DFT results

compound	symmetry	case	functional	remark	result
luzonite-type Ga3AlAs4	-	rhenium-on-gallium substitution (Re_Ga), an ordered alloy	r2SCAN meta-GGA	the spin is unsure	unpaired-electron count n_unp at a net charge of +2 2; unpaired-electron count n_unp at a net charge of +1 1; unpaired-electron count n_unp at a net charge of 0 0.0; unpaired-electron count n_unp at a net charge of -1 1; Re local moment for q = +2 (PAW sphere) 1.45 μ_B; Re local moment for q = +1 (PAW sphere) 0.78 μ_B
cubic scandium oxide	-	potassium interstitial (K_i)	r2SCAN meta-GGA	a lower state may be missing	unpaired-electron count n_unp at a net charge of +1 0.0; unpaired-electron count n_unp at a net charge of 0 1; K local moment for q = 0 (PAW sphere) 0.01 μ_B
tetragonal MgZnSe2	P-4m2, no. 115	ruthenium-on-zinc substitution (Ru_Zn), an ordered alloy	r2SCAN+rVV10	the spin is unsure	unpaired-electron count n_unp at a net charge of +2 0.0; unpaired-electron count n_unp at a net charge of +1 1; unpaired-electron count n_unp at a net charge of 0 4; unpaired-electron count n_unp at a net charge of -1 3; Ru local moment for q = +1 (PAW sphere) 0.70 μ_B; Ru local moment for q = 0 (PAW sphere) 2.94 μ_B
ferroelectric lithium niobate	R3c, no. 161	palladium-on-niobium substitution (Pd_Nb)	r2SCAN meta-GGA	the spin is unsure	unpaired-electron count n_unp at a net charge of +2 3; unpaired-electron count n_unp at a net charge of +1 2; unpaired-electron count n_unp at a net charge of 0 1; unpaired-electron count n_unp at a net charge of -1 0.0; unpaired-electron count n_unp at a net charge of -2 1; unpaired-electron count n_unp at a net charge of -3 2
2H-molybdenum diselenide	-	bismuth-on-selenium substitution (Bi_Se)	r2SCAN+rVV10	-	unpaired-electron count n_unp at a net charge of 0 1; unpaired-electron count n_unp at a net charge of -1 0.0; Bi local moment for q = 0 (PAW sphere) 0.16 μ_B
tetragonal Al2SbAs	P-4m2, no. 115	tin-on-antimony substitution (Sn_Sb), an ordered alloy	r2SCAN+rVV10	the spin is unsure	unpaired-electron count n_unp at a net charge of 0 1; unpaired-electron count n_unp at a net charge of -1 0.0; Sn local moment for q = 0 (PAW sphere) 0.19 μ_B
magnesium aluminate spinel	-	palladium interstitial (Pd_i)	r2SCAN meta-GGA	the spin is unsure; a lower state may be missing; the guest may have taken a host atom's site	unpaired-electron count n_unp at a net charge of +4 0.0
t-hafnium oxide	-	vanadium-on-hafnium substitution	r2SCAN meta-GGA	-	unpaired-electron count n_unp at a net charge of +1 0.0; unpaired-electron count n_unp at a net charge of 0 1; unpaired-electron count n_unp at a net charge of -1 2; unpaired-electron count n_unp at a net charge of -2 3